{"formula": "N vacancy near the Si3N4/GaN interface, polar faces of GaN", "case": "6.0 Å into the GaN from its (000-1) nitrogen-face interface with Si3N4 (interface 2)", "xc": "r²SCAN", "remark": "one site in one model; shallow levels aren't counted", "charge state with the lowest formation energy at every Fermi level in the GaN gap [e]": 1}